Simulation summary

We ran transition-state theory on optB88-vdW//r2SCAN+rVV10 on bis(ethylcyclopentadienyl)ruthenium adsorbed on a full inhibitor layer of methanesulfonic acid (bound by MeSO3H + OH* → CH3SO3* + H2O; 3.4 per nm²), less one molecule per cell, on a-SiO₂ with an OH site density of 4.1 sites/nm² (1.45 nm² cell) (remark: not checked against measurements; one patch of a glass that a learned potential made; the slab has a lower form; with estimated vibrations) and found that its Arrhenius activation energy of molecular desorption (250 °C) is 1.04 eV, its log10 of the rate constant of molecular desorption in s⁻¹ (150 °C) is 5.8, its log10 of the rate constant of molecular desorption in s⁻¹ (250 °C) is 8.2 and its log10 of the rate constant of molecular desorption in s⁻¹ (350 °C) is 9.8.